Simulation summary

WC gives ScGa₃O₆ in Cm (remark: doubtful: it includes the strain energy of another functional's geometry) an enthalpy of formation of -2.3 eV per atom. DFT (PBEsol) predicts that zirconium monohydride in P4₂/mmc (lattice fixed to that of TiH) has an average distance from each atom to its closest neighbor of 1.850 Å and a mean distance d_avg of the 4 nearest atoms from the Zr site of 1.850 Å. rev-vdW-DF2 gives Mg₃GeO₄ in Cm (+1.5% biaxial strain parallel to (010)) a cell volume per atom of 11 Å³ per atom. DFT (PBEsol) gives HfZr₃ in P6₃/mmc a DOS within ~0.2 eV of E_F of 0.933 states/eV per atom.